Computed values

Compound  Symmetry  System  Theory  ω_E (stiffest axis, all other atoms clamped) [cm-1]  Einstein wavenumber along the intermediate principal axis (all other atoms fixed) [cm-1]  Einstein wavenumber along the softest principal axis (all other atoms fixed) [cm-1]
monoclinic hafnia  No. 14  vacancy–Si complex (Vac_{Hf}–Si_{Hf}), charge -4, C1 symmetry, atom: the defect's Si, with 4 O and 1 Hf as neighbours  r2SCAN  779  667  505